{"formula": "(111)-oriented CaRu2Al10 surface", "sg": "Cmcm", "case": "a half-occupied layer of Ru termination above Al", "xc": "r²SCAN", "change in distance of the outermost Ru atoms from the slab midplane on relaxation [Å]": -0.24}
{"formula": "SrZn2(AsO4)2", "sg": "P21/c", "case": "La substituting for Sr (La_Sr)", "xc": "r2SCAN with HSE06 band edges", "no. of unpaired e⁻ (charge +1)": 0.00, "no. of unpaired e⁻ (charge 0)": 1, "no. of unpaired e⁻ (charge -1)": 0.00}
{"formula": "(10-10)-oriented PuCl3 surface", "sg": "P63/m", "case": "Cl termination above Cl and Pu, from the bulk band edges", "xc": "r²SCAN", "ionization potential (IP) [eV]": 6.25}
{"formula": "chalcopyrite ZnGeP2", "sg": "I-42d", "case": "P monovacancy (V_P)", "xc": "DD-RSH-CAM", "donor level (+1/0) above E_v [eV]": 0.55, "donor level (+1/0) below E_c [eV]": 1.36, "acceptor level (0/−1) above E_v [eV]": 0.92, "acceptor level (0/−1) below E_c [eV]": 0.99}
{"formula": "Hg2ZnS3", "sg": "Cmc21", "case": "S antisite on the Zn site (S_Zn), at the chemical potential limit most favorable to the defect", "xc": "r2SCAN with HSE06 band edges", "remark": "further charges may be stable", "midgap formation energy [eV]": 1.67}
{"formula": "(010)-oriented SrAg2TiS4 surface", "sg": "I222", "case": "2 S termination above SrAg2Ti, from the bulk band edges", "xc": "r²SCAN", "ionization potential (IP) [eV]": 5.11}
{"formula": "(11-1)-oriented Li2SnSe3 surface", "sg": "Cc", "case": "Sn termination above Li, from the bulk band edges", "xc": "r2SCAN+rVV10", "ionization potential (IP) [eV]": 6.06}
{"formula": "Ca5As4P4", "sg": "C2/m", "case": "(131) surface, ending in P over As, from the bulk band edges", "xc": "r²SCAN", "electron affinity (EA) [eV]": 3.17}
{"formula": "RuPS", "sg": "P21/c", "case": "H interstitial (H_i)", "xc": "HSE", "donor level (+1/0) above E_v [eV]": 0.87, "donor level (+1/0) below E_c [eV]": 0.36, "acceptor level (0/−1) above E_v [eV]": 1.04, "acceptor level (0/−1) below E_c [eV]": 0.20}
{"formula": "(010)-oriented Ca2HfS4 surface", "sg": "Cmmm", "case": "S termination above 2 Ca and, on the other side, HfS2 termination above S", "xc": "r²SCAN", "surface energy averaged over both terminations [J m⁻²]": 0.56, "occupied surface-state energy referenced to the valence band top [eV]": 0.54, "azimuthally averaged mean surface stress (tensile > 0) [N/m]": 0.7}
{"formula": "(100)-oriented Mg(NO3)2 surface", "sg": "Pa-3", "case": "O termination above NO", "xc": "r²SCAN", "change in distance of the outermost O atoms from the slab midplane on relaxation [Å]": 0.06}
{"formula": "Ge5Si11", "sg": "P1", "case": "(010) surface, ending in Si over Ge, Si, Si and Ge, from the bulk band edges", "xc": "r²SCAN", "electron affinity (EA) [eV]": 3.87}